First-principles data

1. FeVO4 (I4_1md, No. 109): PBE, unrelaxed mean altermagnetic splitting ⟨ΔE⟩ (GGA-PBE) 0.153 eV, maximum altermagnetic spin splitting (PBE) 0.77 eV, maximum local magnetic moment (PBE) 3.43 μ_B